optB88-vdW gives a neutral Si vacancy (next to 3 Ge and 1 Si) in SiGe (P-1) (32-atom cell, Si-rich) (remark: doubtful: it includes the strain energy of another functional's geometry) an E$_f$ of 2.6 eV.

r2SCAN gives a neutral $\mathrm{Cd_{Zn}}$ center (site 1 of 3) in Zn$_3$Cd$_5$Se$_8$ (Cm) (supercell size: 32 atoms, reference: pure elements) an E$_f$ of 0.0 eV.

PBEsol gives a neutral $\mathrm{Cu_{Ru}}$ center in Al$_4$Cu$_3$Ru (P4/mmm) (supercell size: 32 atoms, reference: pure elements) an E$_f$ of 0.9 eV.

MACE-MPA-0 (machine-learned potential) predicts that a neutral $\mathrm{V_{Zr}}$ center (12-fold site) in Zr$_4$O (Pm$\bar{3}$m) (oxygen-rich, 40 atoms/cell) has an E$_f$ of 1.0 eV.

optB88-vdW gives a neutral $\mathrm{Sn_{As}}$ center (site 1 of 2) in Sn$_2$AsTe (P$\bar{3}$m1) (supercell size: 36 atoms, reference: pure elements) (remark: doubtful: it includes the strain energy of another functional's geometry) an E$_f$ of 0.3 eV.

MACE-MPA-0 (machine-learned potential) gives a neutral $\mathrm{P_{Ni}}$ center in Ni$_4$MgP$_2$ (P4$_2$/mnm) (supercell size: 28 atoms, reference: pure elements) an E$_f$ of 1.3 eV.

PBEsol predicts that a neutral Ga vacancy (site 3 of 4) in Ga2PSb (P1) (32-atom cell, from the pure elements) has an E$_f$ of 2.0 eV.

r2SCAN gives a neutral $\mathrm{Ru_{Nb}}$ center in Ru$_3$Nb$_2$Y (P4/mmm) (supercell size: 24 atoms, reference: pure elements) an E$_f$ of 1.9 eV.